Computed values

HSE06-D3(BJ)//r²SCAN+rVV10 with a CCSD(T) cluster correction gives the etch step (*O)SiF3 + HF(g) + NH3(g) → *OH + NH3(g) + SiF4(g) (HF breaking the last Si-O back bond, with NH3 as the proton's relay; once the site has reacted with 1 HF) on amorphous SiO2 slab carrying 4.1 F atoms per nm² of surface (surface Si with pre-reaction bonds to F of 1.56, 1.57 and 1.57 Å and to O of 1.61 Å, of which the 1.61 Å one breaks, lateral cell area 1.45 nm²) (remark: r2SCAN+rVV10 missed its lab check on barriers; a barrierless path may exist; a higher saddle may lie on the way; one patch of a glass that a learned potential made; one site of one small amorphous model; the saddle covers only a later part of the step; the surface is metastable, as it has a lower form) a transition-state energy relative to the separated reactants of -0.95 eV.

r²SCAN+rVV10 predicts that the reaction [C4H11N]* + MoO2Cl2 → [C4H11N]·MoO2Cl2 at a full inhibitor layer of butylamine (bound by BuNH2 → C4H11N*; 1.7 per nm²) on amorphous Si3N4 with 4.3 NH2 and 4.3 NH per nm² (1.16 nm² cell) (remark: not checked against measurements; an unconfirmed saddle; its edge-sharing tetrahedra may be unusually reactive; one patch of a glass that a learned potential made; the slab has a lower form) has a transition-state energy relative to the separated reactants of -1.08 eV and an energy barrier with respect to the adsorbed state of 0.75 eV.

optB88-vdW//r²SCAN+rVV10 predicts that the reaction [C4H7O]* + Ru(chd)(CO)3 → [C4H7O]Ru(chd)(CO)2* + CO (Ru(chd)(CO)3 = tricarbonyl(1,3-cyclohexadiene)ruthenium) at a full inhibitor layer of butanal (bound by butanal → C4H7O* + ½ H2; 3.8 per nm²) on bare Ru(0001) (1.57 nm² cell) (remark: not checked against measurements; an unconfirmed saddle) has a transition-state energy relative to the separated reactants of 1.66 eV and an energy barrier with respect to the adsorbed state of 2.53 eV.

optB88-vdW//r²SCAN+rVV10 predicts that the reaction O-H* + HfCp2Me2 → O-Hf(C5H5)Me2* + CpH (HfCp2Me2 = bis(cyclopentadienyl)dimethylhafnium) at a full inhibitor layer of acetylacetone (enol) (bound by Hacac + OH* → C5H7O2* + H2O; 3.3 per nm²) on amorphous HfO2 with 6.7 OH per nm² (1.19 nm² cell) (remark: not checked against measurements; from a constrained structure, not a true saddle; one patch of a glass that a learned potential made) has a transition-state energy relative to the separated reactants of 3.33 eV, an energy barrier with respect to the adsorbed state of 4.18 eV and a shift of the transition-state energy by the inhibitor, inhibited less uninhibited surface, each at its best site of 3.43 eV.